Computed values

r²SCAN predicts that FeMoI5 in No. 67 (remark: the magnetic order is undecided) has a largest atomic moment of 3.47 μB, a magnetisation of 0.00 T and a lead of parallel spins over the best other order of -85 meV per magnetic atom.

r²SCAN predicts that Zr2FeNiSi2 in No. 189 (without spin polarization) has a bulk modulus of 178 GPa.